Within LDA, GaB5N4P2 (Cm, monoclinic) (remark: doubtful: it includes the strain energy of another functional's geometry) is found to have an enthalpy of formation of -0.5 eV per atom.